Calculated properties

pair of neutral Mg and Co atoms in vacuum, lowest electronic state found, relative to the separate atoms by scalar-relativistic CCSD(T) (remark: not checked against measurements) => interaction energy (1 Å apart) 53.10 eV, interaction energy (1.2 Å apart) 21.64 eV, interaction energy (1.3 Å apart) 14.57 eV, interaction energy (1.4 Å apart) 10.16 eV, interaction energy (1.6 Å apart) 5.002 eV, interaction energy (1.8 Å apart) 2.277 eV